Simulation summary

| Crystal | Space group | Case | Theory | Remark | Result |
|---|---|---|---|---|---|
| (2×2) adatom and rest-atom reconstruction of bare Si(111) | - | surface Si atom (bonded to 3 Si, and to C of the adsorbate; 1.1 Å below the adsorbate-free surface's top heavy atom; one of 2 alike) beside reacted InMe3 (split into CH3In (on Si) and 2 × CH3 (on Si)), surface coverage 0.65 nm⁻² | r2SCAN ΔSCF on r2SCAN+rVV10 geometries | its lab check passed, but had no case like this; the real surface's full reconstruction is left out; other products may be lower | Si 2p3/2 binding energy (referenced to the vacuum level of the adsorbate-free surface, calibrated to one measured line) 104.14 eV; Si 2p3/2 relative binding energy (substrate line set to zero) 0.06 eV; initial-state contribution to the Si 2p3/2 core-level shift relative to the substrate peak -0.15 eV; core-hole screening contribution to the Si 2p3/2 BE shift relative to the substrate signal 0.21 eV |
| OH-terminated α-cristobalite SiO2(101) with 4.9 single Si-OH groups per nm² | - | band of the bend of OH bonded to Si (the highest in wavenumber of 3 such; one mode per cell) at the reacting site before the step Zr-O-H* + HfCl4 → Zr-O-HfCl3* + HCl (earlier: ZrCl4 binds at O-H and loses Cl as HCl, then H2O replaces the grafted group's Cl with OH, releasing HCl (three times)), simulation cell of 1.6 nm² | rev-vdW-DF2 | not checked against measurements | absolute IR intensity A per cell (E-field perpendicular to the surface) 32 km/mol |
| HfN | Fm-3m, cubic | under [111] uniaxial tensile stress | r²SCAN | past the first instability in r2SCAN | ε_trans (⊥ load, ⊥ [1-10]) at ε_axial = +20% -3.9 %; ε_trans (⊥ load, ⊥ [1-10]) at ε_axial = +22.5% -4.0 %; ε_trans (⊥ load, ⊥ [1-10]) at ε_axial = +25% -4.1 %; ε_trans (⊥ load, ⊥ [1-10]) at ε_axial = +27.5% -4.2 %; ε_trans (⊥ load, ⊥ [1-10]) at ε_axial = +30% -4.2 %; ε_trans (⊥ load, ⊥ [1-10]) at ε_axial = +32.5% -4.2 % |
| the reaction C2H2* → CHC* + H* on Mo/Si-terminated tetragonal MoSi2(110) | - | - | harmonic transition-state theory on rev-vdW-DF2 | this method missed its lab check on barriers | log10 of the rate constant of the forward reaction in s⁻¹ at 200 °C -4.1; log10 of the rate constant of the forward reaction in s⁻¹ at 300 °C -1.0; log10 of the rate constant of the forward reaction in s⁻¹ at 400 °C 1.2; log10 of the reverse rate constant in s⁻¹ at 300 °C, per site at unit coverages 5.7; log₁₀ of the surface reaction probability per collision from the gas phase at 300 °C 0.0 |
| amorphous InGaZnO4 | - | In atom (with a share of the trapped electrons; neighbours O at 2.15, 2.15, 2.22, 2.23 and 2.50 Å; nearest metal In at 2.98 Å; 2.0 Å from the defect) at an O vacancy with one H 4.1 Å away (charge -1; as H on metal; the missing O was bonded to 2 Ga and 1 Zn; the metals nearest to the vacant site are In at 2.0 Å, In at 2.1 Å, In at 2.4 Å, Ga at 2.8 Å and Ga at 3.5 Å) | r²SCAN | such values missed their lab check, which had only other elements; a learned potential made the glass; it may ionize in a larger cell; metals trap two of the electrons, and in HSE06 such forms are almost never as stable as charge +1 | ¹¹⁵In quadrupole coupling C_Q (eQV_zz/h) 159 MHz; quadrupolar asymmetry 0.67 |
| perovskite BaTiO3 with 4 Bi for Ba and 4 Sc for Ti in 8 formula units | - | one quasi-random cell, stress-free, space group Cc, pseudocubic axes a ≤ b ≤ c | PBEsol | not checked against measurements; includes local shifts around the defects | mean polar displacement Δ_Ti along a 0.055 Å; average polar shift of Ti in the b direction 0.055 Å; c component of the average Ti polar displacement 0.306 Å |
| near-interface H interstitial at coherently strained In0.5Ga0.5P on GaAs(001) | - | GaAs side of interface 1 at 4.2 Å, 1 As + 1 Ga bonded (q = +1) and 1 Ga bonded (q = -1) | r²SCAN | one site in one model; one charge is only metastable; the same calculation in HSE06 missed its lab check | ε(+1/0) − E_VBM, GaAs 0.93 eV |
| MgO | - | Nb_Mg, charge 0, spin 3/2, about Oh symmetry, nucleus: Nb with 6 O at 2.21 Å, part of the defect and with the most spin | HSE06 | transition-metal guests' couplings missed their lab check; the orbital term is left out, and may be large | dipolar ⁹³Nb hyperfine coupling T (A∥ = A_iso + 2T) 0.00 MHz |
| baddeleyite-type HfO2 | - | Sn_Hf-Lu_Hf associate, lowest-energy configuration for each charge state | HSEsol | the supercell may bias an open shell's anisotropy; not checked against measurements | ∂E^f/∂ε_biax, (001) plane, tensile ε > 0, q = +1, E_F = VBM -66 meV/%; first derivative of the defect formation energy with respect to tensile strain, [100] uniaxial stress, q = +1, Fermi level pinned at the top of the valence band -8 meV/% |
| F diffusion along the Σ3(111)[1-10] symmetric tilt GB in fcc Cu | - | - | r²SCAN | this method missed its lab check | activation energy Q for diffusion parallel to [1-10], incl. any defect formation 1.08 eV; activation energy Q for diffusion parallel to [11-2], incl. any defect formation 1.08 eV; change in diffusion activation energy from bulk to boundary (direction of lowest activation energy) -0.02 eV; segregation-corrected activation energy difference, Q_gb + E_seg − Q_bulk (easiest direction) -0.02 eV |
| a-InGaZnO (In:Ga:Zn = 2:3:1) | - | O atom (bonded to 1 In and 2 Ga; 2.98 Å from the defect) at an O vacancy (charge 0; the missing O was bonded to 1 In and 2 Ga; nearest metals Ga at 1.7 Å, Ga at 1.8 Å, In at 2.6 Å, In at 3.2 Å and Zn at 3.5 Å) | r²SCAN | such values missed their lab check; a learned potential made the glass | electric quadrupole coupling constant C_Q of the O-17 nucleus 4.19 MHz; quadrupolar asymmetry 0.44 |
| InAs | F-43m, cubic | under isotropic tensile stress | r²SCAN | - | lowest phonon frequency on a small supercell's q-grid at mean linear strain ε = 12% (zone-centre acoustic modes omitted, negative for an unstable mode) 1.51 THz |
| Ge4SeS3 | P-1, triclinic | C_Se, chemically ordered alloy | r2SCAN+rVV10 | this charge state isn't settled | QTAIM charge of the C atom with the defect in the 0 charge state -1.44 e; QTAIM charge of the C atom with the defect in the -2 charge state -1.51 e |
| amorphous InGaO_x (In/Ga = 1/5) | - | O atom (of a hydroxyl; neighbours Ga at 1.93 Å (which has 4 O), Ga at 2.03 Å (5 O), In at 2.46 Å (6 O); H at 0.997 Å; 1.0 Å from the defect) at interstitial H (charge +1; as a hydroxyl; nearest metals Ga at 2.5 Å, In at 2.6 Å, Ga at 2.6 Å, Ga at 2.7 Å and In at 2.8 Å) | r²SCAN | not checked against measurements; a learned potential made the glass; without the cell's charged background, about 0.2 eV higher per unit of positive charge; with the core hole its sign may differ | initial-state contribution to the O 1s binding energy shift from the average over O atoms in the defect-free film 1.43 eV; O 1s binding energy shift in the initial-state approximation, relative to the same atom without the defect 1.64 eV |
| ZrC | Fm-3m, cubic | sheared along [1-10] on (110), cell otherwise free to relax | PBEsol | - | true stress in shear at 1.4% strain 2.70 GPa; true stress in shear at 3.5% strain 6.72 GPa; true stress in shear at 7% strain 13.2 GPa; true stress in shear at 10.5% strain 19.0 GPa |
| reaction Rh(CH2CHCHCH2)(Cp)* + O* → Rh(cyclo[CCHCHCHCH])(CH2CHCHCH2)* + OH* on Rh(111) precovered with 10.2 O per nm² | - | A = 1.57 nm² | rev-vdW-DF2 | the barrier may be too high, as the path starts above the reactants' lowest state | d(C–H) at the transition state for the bond being cleaved 1.67 Å; d_TS(H-O), forming bond 1.50 Å; transition-state imaginary-mode wavenumber with immobile slab atoms, sign dropped 819 cm⁻¹; q_Bader(ads) at the TS -0.13 e; zero-point energy contribution to the forward activation barrier -0.12 eV |
| Si-H bond of Si(SiH3)2F-H, a cluster model of Si, cleaved in water by OH⁻ with N(CH3)4⁺ | - | associative mechanism, 3 additional explicit waters, preformed etchant complex at 1 mol/L | LC-ωPBE-D3(BJ)/SMD//B3LYP-D4 | this method missed its lab check; no saddle was found, so a constrained structure stands in for it | G(TS1) − G(separated reactants) for Si–O bond formation with H transfer at 25 °C 22.8 kJ/mol |
| an O vacancy with added F near the interface of Al2SiO5 on GaN(0001) | - | 0.8 Å into the amorphous Al2SiO5 from interface 1, the Ga face, (0001), of GaN against Al2SiO5 | r²SCAN | one site in one model; not checked against measurements | fluorine binding energy relative to the interstitial 2.7 Å inside amorphous Al2SiO5, with the Fermi level at the GaN conduction band minimum (positive if bound) 1.20 eV |
| C | Fd-3m | I on C's site, charge +2, 1 unpaired electron, no free-carrier scattering, 1e20 defects/cm³ | r2SCAN + T-matrix and Boltzmann transport | this method missed its lab check on dopants that give free carriers; leaves out scattering by the defect's spin or reorientation | lattice thermal conductivity κ_L at 300 K in the mass-only approximation for defect scattering 520 W m-1 K-1; lattice thermal conductivity κ_L at 300 K including only the force-constant perturbation of the defect 447 W m-1 K-1 |
| zinc-blende Al0.75Sc0.25N co-doped with 2.08% Ca on the cation sublattice and 2.08% O on the anion sublattice | - | fully relaxed Al35Sc12CaN47O supercell, one special quasi-random structure | LDA | not checked against measurements | energy relative to the wurtzite phase 105.2 meV per formula unit |
| bare α-Al2O3(0001) | - | Cl atom (bonded to Nb; Cl-Nb 2.44 Å) of intact adsorbed NbCl5, coverage 0.73 per nm² | PBEsol ΔSCF on r2SCAN+rVV10 geometries | not checked against measurements; at best metastable, as a reacted form is lower; less sure, as electrons probably drifted into a level that the hole pulls down | E_B(Cl 2p3/2) minus mean E_B of the 5 Cl bonded to Nb in gaseous NbCl5 -2.92 eV |
| TaN | P-6m2, hexagonal | cadmium diffusion via vacancies, occupying the N lattice site, associated with a missing N atom | r²SCAN | a structure wasn't relaxed in its final electronic state | net atomic charge of Cd from Bader analysis, lowest-energy state -0.55 e; local magnetic moment on Cd in the most stable configuration 0.08 μ_B; defect-induced volume change upon relaxation, lowest-energy state 17.9 Å³; d_min(Cd-Ta) in the lowest-energy configuration 2.40 Å; d_min(Cd-N) in the lowest-energy configuration 2.65 Å |
| fluorinated (-111) surface of monoclinic HfO2 with 18.3 F atoms per nm² | - | reaction HfCl* + F* + SiCl4(g) → HfCl2* + SiFCl3(g) at a top Hf atom (originally bonded to 6 F; already out on the surface, 6.3 Å from its lattice site), reconstructed surface, 1.31 nm² cell | ωB97M-V//r2SCAN+rVV10 | not checked against measurements; the surface has many rebuilt forms, and lower ones may exist; the surface is metastable, as it has a lower form | reaction energy of the ligand uptake step -0.29 eV |
| GaN | - | Ta_i, spin magnetic moments of 1 and 0 μB in charge states +2 and +1, respectively, metastable in charge state +2 | r²SCAN | the same atoms are lower as another defect; other motions may carry the capture; the carrier changes its orbital on the way; such barriers missed their lab check, and real ones can be far lower | Marcus barrier height for hole trapping at the defect with charge +1 0.17 eV |
| initially bare Si-Co-Si-trilayer-terminated CoSi2(111) after adsorption of 8.2 S per nm² | - | reaction S(g) → S(surface), cell area 1.10 nm² | rev-vdW-DF2//r2SCAN+rVV10 | not checked against measurements; a rebuilt layer, which a real surface needn't reach | ΔE_r averaged over coverage from 0 to this value -4.44 eV |
| 4H-SiC | - | Ti_Si-N_C associate, 4H polytype, charge 0, spin 1/2, on the hexagonal site of C and the quasi-cubic site of Si, about Cs symmetry, nucleus: Si with 4 C at 1.83 to 1.90 Å, 3.11 Å from the atom with the most spin, mean of 2 alike | r2SCAN on HSE06 geometries | - | Voronoi spin population of the atom 0.010 electrons |
| elementary step AlCl3* → AlCl2* + Cl* on the Al-terminated (100) surface of RuAl at a preadsorbed Al coverage of 14.9 nm⁻² | - | A = 1.07 nm² | optB88-vdW//rev-vdW-DF2 | the same calculation in rev-vdW-DF2 missed its lab check on clean surfaces' barriers; the layer is metastable | intrinsic activation energy of the surface step, from the adsorbed reactant 0.31 eV; apparent activation energy relative to the gas-phase reactant -1.28 eV |
| a-InGaZnO (In:Ga:Zn = 1:3:2) | - | O atom (bonded to 2 Ga and 1 Zn; 1.76 Å from the defect) at interstitial H (charge +1; as a hydroxyl; nearest metals Ga at 2.4 Å, In at 2.5 Å, In at 2.5 Å, Zn at 2.7 Å and Ga at 2.9 Å) | HSE06 on r2SCAN geometries | such values missed their lab check; a learned potential made the glass | electric quadrupole coupling constant C_Q of the O-17 nucleus 4.65 MHz |
| clean anatase TiO2(101) | - | C atom (bonded to 3 H and Si; one of 3 alike) of intact adsorbed SiMe3(NMe2), surface coverage 0.86 nm⁻² | PBEsol ΔSCF on r2SCAN+rVV10 geometries | its lab check passed, but had no case like this | C 1s binding energy (referenced to the vacuum level of the adsorbate-free surface, calibrated to one measured line) 289.83 eV |
| VN | P-6m2, hexagonal | sodium diffusion via vacancies, occupying the V lattice site, associated with a missing V atom | r²SCAN | this method missed its lab check; a structure wasn't relaxed in its final electronic state | activation energy of diffusion at a fixed vacancy concentration 2.00 eV |
| aqueous cleavage of the Si-Si bond of SiH2-Si on an edge of a ten-atom silicon cage capped with H, as on a (100) face (a cluster model of silicon), by water (helped by NH3) | - | 3 additional explicit water molecules, 1 M etchant, direct pathway without adduct formation | ωB97M-V/C-PCM//B3LYP-D4 | this method missed its lab check | ΔG(separated reactants → reactant complex) at 25 °C 38.2 kJ/mol; relative Gibbs free energy of transition state 1 at 25 °C (Si–O bond making, Si–Si bond breaking and H transfer, separated reactants = 0) 79.6 kJ/mol; free energy at 25 °C of the bond-cleaved intermediate with a new group on the centre, relative to the isolated reactants 61.3 kJ/mol; ΔG‡(TS2, H transfer) measured from the separated reactants at 25 °C 75.4 kJ/mol; Gibbs free energy of the product complex relative to the separated reactants at 25 °C -15.1 kJ/mol |
| bulk solid phase of CuCl | F-43m | etch reaction CuCl(s) + CH3SH(g) → Cu(SCH3)(g) + HCl(g) | rev-vdW-DF2//r2SCAN+rVV10 | only r2SCAN+rVV10 has a lab check's verdict | overall energy of reaction per atom etched 2.46 eV |